First-principles data

MgHgSe2 in Pna21 was studied in r2SCAN+rVV10, where its electric field gradient (EFG) Vzz at magnesium nuclei equals -0.112 ×10²¹ V/m², its EFG asymmetry parameter η at the Mg site equals 0.98, its absolute value of the nuclear quadrupole coupling constant of magnesium equals 0.537 MHz and its highest nuclear quadrupole resonance frequency of magnesium equals 0.143 MHz.